First-principles data

According to MS-PBEl, Cu₂CdPbS₂Te₂ [Fmm2] (at p = 2 GPa) has a DOS within ~0.2 eV of E_F of 0.276 states/eV per atom.
At the r2SCAN meta-GGA level, Ba4Mg2Sb3As [Cm] shows an effective mass of electrons of 0.39 m₀.